Calculated properties

Task: estimate the HSE06 result for RbK2Li3Cu3(PO4)3 (space group P1).
Answer: calculated minimum direct band gap 4.60 eV, calculated electronic band gap Eg with SOC included 4.43 eV, crystal density 3.38 g/cm^3 and E_compound − E_competing phases 91 meV/atom